{"compound": "α-niobium oxide phosphate", "system": "wavelength: 589", "method": "HSE06 with independent particles", "linear absorption coefficient at a wavelength of 589 nm from HSE06 hybrid-functional bands [per μm]": 0, "electronic dielectric constant ε_∞ (HSE06, IPA)": 3.57, "Abbe number ν_d calculated with HSE06 bands": 33.1}